First-principles data

[r²SCAN+rVV10] pristine MgO(100), Xe atom (bonded to 2 F) of intact adsorbed XeF2, coverage 0.71 per nm² (remark: at best metastable, as a reacted form is lower): minimum Xe–F bond length = 1.99 Å, d_max(Xe–F) = 2.04 Å, vertical distance above the highest heavy atom of the adsorbate-free surface = 3.1 Å